{"formula": "Fe4CoMgO8", "sg": "R3m", "xc": "r2SCAN+U", "mean Bader basin volume (Mg) [Å³]": 4.4, "mean Bader basin volume (Co) [Å³]": 10.9, "mean Bader basin volume (Fe) [Å³]": 8.0, "mean Bader basin volume (O) [Å³]": 12.7}